Computed values

PET-MAD-S 1.6 (machine-learned potential) gives Al4PAsSb2 in P3m1 a volume of 25.5 Å³/atom.

PBE+D3 predicts that an isolated sheet of BiSbTe₃ has a mean electron effective mass of 0.10 m_e.